Simulation summary

Within HSE06 at r2SCAN's lattice, C on O's site next to Ge on Si's site in alpha-quartz SiO2 (space group P3221) (charge 0, C1 symmetry, local vibrational mode: the only one, an asymmetric Si-C-Ge stretch, in a phonon gap) (remark: its lab check passed, but had no case like this) is found to have an ω_harm of 1046 cm-1.